First-principles data

formula & system & method & remark & result \\
\hline
subsurface interstitial F under the Co/Si-terminated CoSi(100) surface & 1.3 F atoms/nm², most stable site 2.15 to 4.3 Å deep & RPBE on rescaled rev-vdW-DF2 geometries & the same calculation in rev-vdW-DF2 missed its lab check on pure metals; the clean slab may be magnetic & absorption energy (F taken from gaseous HF minus ½ H2, negative if exothermic) 4.93 eV \\
subsurface interstitial O under the Al/Ru-terminated RuAl(110) surface & 1.3 O atoms/nm², most stable site 2.15 to 4.3 Å deep & r²SCAN+rVV10 on rescaled rev-vdW-DF2 geometries & the same calculation in rev-vdW-DF2 missed its lab check on pure metals; the slab may have a lower magnetic state & absorption energy (O taken from gaseous H2O minus H2, negative if exothermic) 1.28 eV; energy relative to O on the surface 2.15 eV \\
subsurface interstitial N under the Sc-terminated ScSi(010) surface & axes c < a < b, 1.7 N atoms/nm², most stable site 2.15 to 4.3 Å deep & BEEF-vdW on rescaled rev-vdW-DF2 geometries & the same calculation in rev-vdW-DF2 missed its lab check on pure metals; run without spin, though it may be magnetic & absorption energy (N taken from gaseous NH3 minus 3/2 H2, negative if exothermic) 0.04 eV \\
O absorbed interstitially just beneath the TiSi(210) surface with Si/Ti termination & axes b < c < a, 1.0 O atoms/nm², most stable site 2.15 to 4.3 Å deep & rev-vdW-DF2 & this method missed its lab check on pure metals & absorption energy (O taken from gaseous H2O minus H2, negative if exothermic) 0.50 eV; energy relative to O on the surface 2.16 eV \\
S absorbed interstitially beneath the Si-terminated (10-11) surface of hexagonal MoSi2 & 1.4 S nm⁻², minimum-energy subsurface site no deeper than 2.15 Å & r²SCAN+rVV10 on rescaled rev-vdW-DF2 geometries & the same calculation in rev-vdW-DF2 missed its lab check on pure metals; a host atom moved far off its site; metastable, as a structure with a displaced host atom lies over 1 eV lower & absorption energy (S taken from gaseous H2S minus H2, negative if exothermic) 3.97 eV; energy relative to S on the surface 5.57 eV \\
C in a subsurface interstitial site below the Si-terminated (021) surface of C49-TiSi2 & axes a < c < b, 1.2 C atoms/nm², most stable site up to 2.37 Å deep & BEEF-vdW on rescaled rev-vdW-DF2 geometries & the same calculation in rev-vdW-DF2 missed its lab check on pure metals; the real surface would probably be partly covered by its own adatoms & absorption energy (C taken from gaseous CH4 minus 2 H2, negative if exothermic) 2.33 eV; energy relative to C on the surface 0.96 eV \\
subsurface C_i at the Si-terminated MnP-type RhSi(011) surface & lattice setting b < a < c, 1.3 × 10¹⁴ C atoms/cm², most stable site at depth 2.15–4.3 Å & rev-vdW-DF2 & this method missed its lab check on pure metals; a whole plane shifted sideways, so it may depend on the slab's size & absorption energy (C taken from gaseous CH4 minus 2 H2, negative if exothermic) 3.89 eV; energy relative to C on the surface 1.06 eV \\
subsurface interstitial Cl under the Al-terminated θ-CuAl2(001) surface & 1.4 Cl atoms/nm², most stable site 2.15 to 5 Å deep & rev-vdW-DF2 & this method missed its lab check on pure metals; metastable, as a structure with a displaced host atom lies lower & absorption energy (Cl taken from gaseous HCl minus ½ H2, negative if exothermic) 2.11 eV; energy relative to Cl on the surface 3.69 eV \\
Cl at a subsurface interstitial site of W(100) & Cl areal density 1.2 nm⁻², energetically preferred site between 2.15 and 4.3 Å deep & RPBE on rescaled rev-vdW-DF2 geometries & the same calculation in rev-vdW-DF2 missed its lab check on pure metals & absorption energy (Cl taken from gaseous HCl minus ½ H2, negative if exothermic) 8.76 eV; energy relative to Cl on the surface 10.73 eV \\
F at a subsurface interstitial site of Ir(100) & F areal density 1.7 nm⁻², energetically preferred site between 2.15 and 4.3 Å deep & rev-vdW-DF2 & this method missed its lab check on pure metals; the real surface reconstructs, unlike this one & absorption energy (F taken from gaseous HF minus ½ H2, negative if exothermic) 6.57 eV; energy relative to F on the surface 6.62 eV \\
subsurface boron occupying an interstitial position in Al-terminated NiAl(100) & 1.5 B nm⁻², minimum-energy subsurface site no deeper than 2.15 Å & RPBE on rescaled rev-vdW-DF2 geometries & the same calculation in rev-vdW-DF2 missed its lab check on pure metals; the clean slab may be magnetic; a host atom moved far off its site; metastable, as a structure with a displaced host atom lies lower & absorption energy (B taken from gaseous BH3 minus 3/2 H2, negative if exothermic) 0.90 eV \\
subsurface carbon occupying an interstitial position in Al-terminated Al3Ta(110) & 1.4 C nm⁻², minimum-energy subsurface site no deeper than 2.15 Å & r²SCAN+rVV10 on rescaled rev-vdW-DF2 geometries & the same calculation in rev-vdW-DF2 missed its lab check on pure metals & absorption energy (C taken from gaseous CH4 minus 2 H2, negative if exothermic) 2.23 eV; energy relative to C on the surface -0.71 eV \\
subsurface interstitial O under the Rh(100) surface & 1.7 O atoms/nm², most stable site up to 2.15 Å deep & rev-vdW-DF2 & this method missed its lab check on pure metals & absorption energy (O taken from gaseous H2O minus H2, negative if exothermic) 2.58 eV; energy relative to O on the surface 2.39 eV \\
subsurface interstitial N under the Nb(110) surface & 1.6 N atoms/nm², most stable site up to 2.15 Å deep & RPBE on rescaled rev-vdW-DF2 geometries & the same calculation in rev-vdW-DF2 missed its lab check on pure metals & absorption energy (N taken from gaseous NH3 minus 3/2 H2, negative if exothermic) -0.91 eV; energy relative to N on the surface 0.52 eV \\
interstitial sulfur beneath the stepped Mo(321) surface & S areal density 1.8 nm⁻², energetically preferred site between 2.15 and 4.3 Å deep & rev-vdW-DF2 & this method missed its lab check on pure metals; metastable, as a structure with a displaced host atom lies over 1 eV lower & absorption energy (S taken from gaseous H2S minus H2, negative if exothermic) 3.42 eV; energy relative to S on the surface 6.38 eV \\
F_i beneath the ferromagnetic Co(0001) surface & F areal density 2.1 nm⁻², energetically preferred site between 2.15 and 4.3 Å deep & rev-vdW-DF2 & this method missed its lab check on pure metals & absorption energy (F taken from gaseous HF minus ½ H2, negative if exothermic) 4.03 eV; energy relative to F on the surface 4.65 eV \\
H at a subsurface interstitial site of Cu(100) & H areal density 1.7 nm⁻², energetically preferred site between 2.15 and 4.3 Å deep & BEEF-vdW on rescaled rev-vdW-DF2 geometries & - & absorption energy (H taken from gaseous ½ H2, negative if exothermic) 0.60 eV \\